crystal & symmetry & theory & result \\
\hline
ZrCrSi & P4/nmm & r2SCAN & ρλ along the worst axis 57.2 ×10⁻¹⁶ Ω m² \\
Sr$_3$Cu$_2$Ge$_4$ & C2/m & r2SCAN & ρλ along the worst axis 61.9 ×10⁻¹⁶ Ω m² \\
Ti$_5$SiB$_2$ & I4/mcm & r2SCAN & ρλ along the worst axis 22.0 ×10⁻¹⁶ Ω m²; charge-current spin polarization P$_j$ 34 % \\
ordered Zr$_{0.75}$Ti$_{0.25}$Co$_2$ & R3m & r2SCAN & ρλ along the worst axis 20.3 ×10⁻¹⁶ Ω m²; charge-current spin polarization P$_j$ 50 % \\